Simulation summary

Ni4Cu (110) surface in I4/m, no. 87, 11.7 Å film | HSE12s (remark: doubtful: it includes the strain energy of another functional's geometry) | specific surface energy 0.4 J/m2
MgZn5S3Se3 in Cm, no. 8, P-on-S substitution (next to 2 Mg and 2 Zn), 11.1% P | DFT (r2SCAN) | net μ_spin per cell 1 Bohr magnetons | largest local spin magnetic moment μ_spin 0.318 Bohr magnetons
LuScO2 in R-3m, no. 166 | MACE-MPA-0 (machine-learned potential) | G_Hill 53.55 GPa | Young's modulus E in the Hill approximation 138.8 GPa | elastic constant C11 169.1 GPa | elastic constant C12 65.90 GPa | elastic constant C13 80.84 GPa | elastic constant C33 249.0 GPa
Y6AuSe5 (010) surface in C2/m, no. 12, 6.1 Å film | SOGGA (remark: doubtful: it includes the strain energy of another functional's geometry) | specific surface energy 1.1 J/m2
SrCaAg4Ge2S8 in P222, no. 16 | evGW0@r2SCAN | median photon energy of the optical transitions 6.553 eV
GaAlN2 (010) surface in Cm, no. 8, 7.9 Å film | DFT (r2SCAN) | ionisation energy 5.9 eV
CaZrP (100) surface in P4/nmm, no. 129, 18.5 Å film | MGGAC | WF 3.6 eV
Li2BrI in I-42d, no. 122 | DFT (LDA) | harmonic mean of the directional hole effective masses 1.313 mₑ | G_Hill 5.09 GPa | Young's modulus E in the Hill approximation 14.07 GPa | elastic constant C11 23.36 GPa | elastic constant C12 17.69 GPa
MnRh6Cd3In2 in Cmmm, no. 65 | DFT-PBEsol | total magnetic moment per atom 0.3 μB/atom
CuInTe2 in Pmn21, (100) surface, 11.0 Å film | DFT (r2SCAN) | average nearest-neighbor distance 2.604 angstrom | slab thickness d between the centres of the outermost atoms 9.226 angstrom | minimum nearest-neighbour distance 2.501 angstrom
YbBr2 (ytterbium(II) bromide) in Pnnm, no. 58, (010) surface plane, 6.8 Å film | DFT (r2SCAN) | specific surface energy 0.3 J/m2
RbNa4I5 (100) surface in C2/m, no. 12, 13.4 Å film | hybrid DFT (HSE06) | calculated min. direct gap 4.210 eV